magnesium manganese germanide (MgMn4Ge3) in Amm2 by r²SCAN → magnetic moment 0.00 Bohr magnetons per atom
lanthanum copper indium oxide (LaCu2InO5) in Pnma by r²SCAN → formation enthalpy -1.84 eV per atom